Calculated properties

AlN, Sc–H defect pair (Sc_{Al}–H_{i}), charge 0, spin 1/2, about Cs symmetry, nucleus: Al with 4 N at 1.88 to 1.90 Å, 3.95 Å from the atom with the most spin, mean of 2 alike
functional: PBEsol on HSE06 geometries
remark: this charge is never the stable one; the isotropic part lacks core polarization
²⁷Al Fermi contact coupling A_iso: 27.0 MHz
²⁷Al anisotropic hyperfine constant b (A∥ = a + 2b): 2.78 MHz

alpha-Al2O3, Ca–Ge defect pair (CaAl–GeAl), charge +1, spin 1/2, about C1 symmetry, nucleus: Al with 6 O at 1.80 to 2.18 Å, 2.18 Å from the atom with the most spin
functional: PBEsol on HSE06 geometries
remark: the isotropic part lacks core polarization
²⁷Al Fermi contact coupling A_iso: -14.2 MHz
²⁷Al anisotropic hyperfine constant b (A∥ = a + 2b): 0.07 MHz